(1 1 2)-oriented Pt5InSi surface (P4/mmm) by r2SCAN meta-GGA => γ_surf 1.64 J m-2
(1 1 8)-oriented Ca2Pt7InAs3 surface (I-4m2) by r2SCAN meta-GGA => γ_surf 1.01 J m-2
(1 1 1)-oriented Pd5Te surface (C2/m) by r2SCAN meta-GGA => γ_surf 1.19 J m-2
(3 1 0)-oriented Zr3NbO surface (Pm-3m) by r2SCAN meta-GGA => γ_surf 1.92 J m-2
(1 1 6)-oriented NbCoRu surface (I4mm) by r2SCAN meta-GGA => γ_surf 2.64 J m-2
(1 1 6)-oriented HfNi2Si3 surface (I4/mmm), spin-unpolarized by r2SCAN meta-GGA => γ_surf 2.01 J m-2
BeGeN2 (C222), (011) surface by r2SCAN meta-GGA => γ_surf 2.31 J m-2
(1 0 1)-oriented LiZn2AlSe4 surface (I-42m) by r2SCAN meta-GGA => γ_surf 0.51 J m-2
(0 1 0)-oriented orthorhombic Ba2SiO4 surface by r2SCAN meta-GGA => γ_surf 0.81 J m-2
LaNi2SnSb (P4/nmm), (103) surface, no spin by r2SCAN meta-GGA => γ_surf 1.08 J m-2
(10-12)-oriented Ti3Nb2Ge3 surface (P6_3/mcm) by r2SCAN meta-GGA => γ_surf 1.89 J m-2
(1 1 2)-oriented YPd2Si2 surface (I4/mmm) by DFT (PBEsol) => γ_surf 1.56 J m-2
(3 1 0)-oriented La3Pt8Ga3 surface (Pnnm) by r2SCAN+rVV10 => γ_surf 1.53 J m-2
(10-11)-oriented AlB2-type ScB2 surface by r2SCAN meta-GGA => γ_surf 2.45 J m-2
(1 1 1)-oriented Hf2MoIn surface (Fm-3m) by r2SCAN meta-GGA => γ_surf 2.03 J m-2
Zn5TeSe4 (I-4), (130) surface by DFT-LDA => γ_surf 0.64 J m-2